First-principles data

tetragonal Ag$_3$In$_8$Ga (P422) / PBEsol / magnetization M 0.00 Bohr magnetons per atom
tetragonal LaAgOTe (P4/mmm) / r²SCAN / magnetization M 0.00 Bohr magnetons per atom